First-principles data

Compound & Symmetry & Case & Functional & Remark & Result \\
\hline
TiCdK$_2$O$_4$ & I$\bar{4}$ & - & r2SCAN meta-GGA & - & elastic stiffness constant C$_{33}$ 38.45 GPa; elastic stiffness constant C$_{44}$ 21.79 GPa; Poisson's ratio (Hill) 0.371; longitudinal sound velocity v$_l$ (polycrystalline) 4.170 km/s; polycrystalline shear wave velocity 1.889 km/s; elastic Debye temperature θ$_D$ 245.0 K \\
Co$_2$IrTa & Amm2 & - & r2SCAN meta-GGA & - & density 15.74 g/cc; average nearest-neighbour interatomic distance 2.556 Å; a-axis length 4.232 Å; cell parameter along the b axis 5.343 Å; unit-cell parameter c 9.165 Å; mean Ta-site bond distance (CN = 12) 2.654 Å \\
B$_6$P$_5$As & Cm & [001], [010] shear strain component = +2.25% & GFN1-xTB (tight binding) & - & hole conductivity effective mass (directional harmonic mean) 0.241 m₀; energy difference ΔE with respect to the unstrained lattice 2.693 meV per atom; tangential stress 3.158 GPa \\
Hf5Fe4Al & P4/mmm & - & PBEsol+DMFT & - & maximum long-time d-shell magnetic moment in the paramagnetic phase 0.462 Bohr magnetons; largest instantaneous d-shell magnetic moment 1.712 Bohr magnetons; quasiparticle mass enhancement 1.525 \\
Zn5Se4Te & R3m & - & BEEF-vdW & - & calculated minimum direct band gap 0.544 eV \\
C$_6$H$_8$Al$_2$O$_4$ & P$\bar{1}$ & +2% strain along [001], no Poisson relaxation & evGW@r²SCAN & - & calculated energy band gap 5.58 eV \\
PbB$_2$S$_4$ & I422 & - & DFT (PBEsol) & - & bulk modulus K 53 GPa \\
C$_{14}$H$_{14}$N$_4$O$_4$ & P$\bar{1}$ & - & HSE06+D3 & doubtful: two programs disagree under rVV10 & cell parameter along the b axis 8.754 Å; min. H–1NN distance 1.031 Å \\
gallium(III) sulfide (Ga$_2$S$_3$) & Cm & +1.6% strain along [001], no Poisson relaxation & r2SCAN meta-GGA & - & energy difference ΔE with respect to the unstrained lattice 0.631 meV per atom; σ (uniaxial, tension positive) 0.683 GPa \\
Bi$_4$CrTe$_7$ & C2/m & - & r2SCAN meta-GGA & - & density of states within about 0.4 eV of the Fermi energy 0.171 states/eV per atom; spin polarisation in the vicinity of the Fermi level 84.24 %; maximum site-projected spin moment 3.830 Bohr magnetons \\
cupric oxide (CuO) & P4$_2$/mmc & [001], [100] shear strain component = +3% & SG4 & - & density of states within about 0.2 eV of the Fermi energy 0.550 states/eV per atom; mean Fermi speed 3.032 10⁵ m/s; energy difference ΔE with respect to the unstrained lattice 0.225 meV per atom; tangential stress 0.213 GPa \\
Nb$_4$SiC$_2$P & P$\bar{6}$m2 & - & PBEsol+DMFT & - & maximum long-time d-shell magnetic moment in the paramagnetic phase 0.084 Bohr magnetons; largest instantaneous d-shell magnetic moment 1.688 Bohr magnetons; quasiparticle mass enhancement 1.060 \\
Zr$_3$B$_4$ & Immm & - & PET-OMat-S (machine-learned potential) & - & cell volume per atom 12.2 Å^3/atom \\
CsCoCl3 & P63/mmc & +2.25% biaxial strain in the (0001) plane & r2SCAN meta-GGA & - & total magnetic moment per atom 0.60 μB per atom \\
Al$_4$Mn$_2$Sc & I4/mmm & - & PBEsol+DMFT & - & maximum long-time d-shell magnetic moment in the paramagnetic phase 1.964 Bohr magnetons; largest instantaneous d-shell magnetic moment 2.674 Bohr magnetons \\
MgCa & Pm-3m & - & BLYP & - & longitudinal sound velocity v$_l$ (polycrystalline) 4.918 km/s; polycrystalline shear wave velocity 2.865 km/s; elastic Debye temperature θ$_D$ 299.2 K \\